Calculated properties

| Crystal | Space group | System | experiment | Theory | Remark | Formation energy [eV atom⁻¹] |
|---|---|---|---|---|---|---|
| TiAlSnLaO$_6$ | F-43m | - | - | PBE | - | -2.8 |
| Al$_3$Sc$_2$BN$_6$ | P3m1 | - | - | PBEsol | doubtful: it includes the strain energy of another functional's geometry | -1.3 |
| ZrHfCl$_4$F$_4$ | P2 | - | - | LDA | - | -3.1 |
| N-phase sodium niobate | - | - | NaNbO3 (orthorhombic, Pbcm): formation enthalpy -1287 kJ/mol (298 K) | LAK | doubtful: it includes the strain energy of another functional's geometry | -2.7 |
| Re$_3$S$_5$Se | - | nanosheet | - | PBE | doubtful: it includes the strain energy of another functional's geometry | -0.3 |
| In4Ga2P3As3 | Cm | - | - | PBEsol | - | -0.2 |
| ordered PdSn$_{0.75}$Si$_{0.25}$ | R3 | - | - | PET-MAD-S 1.6 (machine-learned potential) | - | -0.4 |
| Ge$_5$Sn | P3m1 | - | - | MACE-MPA-0 (machine-learned potential) | - | 0.0 |